Q: What does PET-OMAD-S (machine-learned potential) give for YSc3S4 (Pm-3m)?
A: The volume is 18 Å³/atom.

Task: estimate the DFT (PBEsol) result for Rb₂InBi (Cmcm, #63) (remark: without LO-TO splitting).
Answer: highest Γ-point phonon frequency 118 cm⁻¹

Q: What does DFT (PBEsol) give for Hf2ZrNi (P4/mmm)?
A: The elastic constant C13 is 100.1 GPa, the elastic constant C33 is 165.4 GPa, the elastic constant C44 is 67.73 GPa, the Drude plasma energy ħω_p averaged over directions is 4.210 eV, the ab-plane unscreened plasma frequency is 4.217 eV and the free-carrier plasma energy in the c direction is 4.196 eV.

Task: estimate the TPSS result for MoWO5 (Amm2).
Answer: calculated bandgap energy 0.0 eV